| compound | space group | theory | remark | energy of mixing from Ba2CuO3 and Sr2CuO3 in the Immm structure [meV/atom] |
|---|---|---|---|---|
| ordered Ba1.5Sr0.5CuO3 | C2 | DFT-PBEsol | doubtful: it relaxed to a cell whose proportions differ from the given one's by over 8% | 13.30 |